First-principles data

SCAN+rVV10 gives monoclinic Mg2ZnCd3Se4Te2 (Cm) (remark: doubtful: it includes the strain energy of another functional's geometry) a mixing energy relative to MgZn2Se2Te and MgCd2Se2Te in the P3m1 structure of 7.359 meV/atom.